Calculated properties

Formula; Space group; System; Functional; Result; experiment
Hg₂MgSeTe₂; I-4m2, #119; -; SevenNet-l3i5 (machine-learned potential); "Hill shear modulus 12.50 GPa; Hill Young's modulus EH 33.63 GPa; stiffness matrix element C11 58.15 GPa; stiffness matrix element C12 20.96 GPa; stiffness matrix element C13 31.18 GPa; stiffness matrix element C33 43.40 GPa"; -
cubic HgF₂; -; -; revPBE+D3; "Hill shear modulus 26.71 GPa; Hill Young's modulus EH 74.57 GPa; ω_max(Γ) of the simulation cell 390.9 cm⁻¹; isotropic Poisson ratio (VRH) 0.396; speed of sound (longitudinal, polycrystalline) 4.094 km s⁻¹; transverse acoustic velocity vT in polycrystalline form 1.701 km s⁻¹"; -
Si₃N₄; Fd-3m, #227; lattice parameters set to Ge₃N₄ values; GGA-PBEsol; "Hill shear modulus 161.2 GPa; Hill Young's modulus EH 338.7 GPa; stiffness matrix element C11 255.3 GPa; stiffness matrix element C12 60.61 GPa; stiffness matrix element C44 226.1 GPa"; unstrained Si3N4 (P63/m): shear modulus = 121 GPa (ceramic, hot-pressed NC-132, with sintering additive, uncorroded), Young's modulus = 290 GPa (hot-pressed engineering ceramic)
In4GaN5; R3m; -; PET-MAD-S 1.6+D3(BJ) (machine-learned potential); "Hill shear modulus 57.65 GPa; Hill Young's modulus EH 153.1 GPa; stiffness matrix element C11 242.6 GPa; stiffness matrix element C12 105.4 GPa; stiffness matrix element C13 88.52 GPa; stiffness matrix element C33 286.4 GPa"; -
barium antimonide Ba₂Sb; Pnma, #62; -; PET-OMAD-S (machine-learned potential); "Hill shear modulus 12.27 GPa; Hill Young's modulus EH 31.39 GPa; isotropic Poisson ratio (VRH) 0.280; speed of sound (longitudinal, polycrystalline) 2.709 km s⁻¹; transverse acoustic velocity vT in polycrystalline form 1.498 km s⁻¹; Debye temperature (elastic) 145.1 K"; -
gadolinium vanadium germanide GdV₂Ge₂; I4/mmm, #139; -; PET-OMat-S (machine-learned potential); "Hill shear modulus 48.56 GPa; Hill Young's modulus EH 127.3 GPa; stiffness matrix element C11 133.3 GPa; stiffness matrix element C12 113.2 GPa; stiffness matrix element C13 76.32 GPa; stiffness matrix element C33 219.0 GPa"; -
ordered In₀.₅Ga₀.₅As; P-4m2, #115; lattice parameters set to InGaSb₂ values; r²SCAN; "Hill shear modulus 24.62 GPa; Hill Young's modulus EH 49.50 GPa; stiffness matrix element C11 50.35 GPa; stiffness matrix element C12 -3.82 GPa; stiffness matrix element C13 2.56 GPa; stiffness matrix element C33 46.82 GPa"; -
wurtzite InP; -; -; MACE-MPA-0 (machine-learned potential); "Hill shear modulus 28.24 GPa; Hill Young's modulus EH 74.00 GPa; stiffness matrix element C11 105.4 GPa; stiffness matrix element C12 55.41 GPa; stiffness matrix element C13 37.12 GPa; stiffness matrix element C33 115.7 GPa"; InP (F-43m): shear modulus = 34 GPa, Young's modulus = 86 GPa